Simulation summary

Calculations on monoclinic Ba3B6O11(OH)2 (Pc, No. 7) with r2SCAN yield a second-order elastic constant C46 of 14.5 GPa.
With r2SCAN+rVV10, we obtain for trigonal GeSiAsP (P3m1, No. 156) a root-mean-square displacement of Ge along one axis at 0 K of 0.042 Å, a root-mean-square displacement of Si along one axis at 0 K of 0.050 Å, a root-mean-square displacement of As along one axis at 0 K of 0.043 Å and a root-mean-square displacement of P along one axis at 0 K of 0.051 Å.
Calculations on monoclinic Ba2CaIn2P4 (C2/m, No. 12) (temperature: 300 K) with r2SCAN+rVV10 yield a median phonon group velocity (heat-carrying modes, minimum-κ direction) of 1.5 km s⁻¹ and a median relaxation time of heat-carrying phonons along the lowest-κ direction of 15 ps.
With r2SCAN, we obtain for tetragonal Ag2InBSe4 (I-4, No. 82) an average vibrational frequency of the silver atoms of 71 cm-1, an average vibrational frequency of the indium atoms of 121 cm-1, an average vibrational frequency of the boron atoms of 511 cm-1 and an average vibrational frequency of the selenium atoms of 159 cm-1.